Simulation summary

We ran PET-OMAD-S (machine-learned potential) on Al3AsSb2 (P3m1, trigonal) ((10-10) plane strained biaxially by -3%) (remark: without LO-TO splitting) and found that its highest phonon wavenumber at q = 0 (without LO–TO splitting) is 365 cm-1.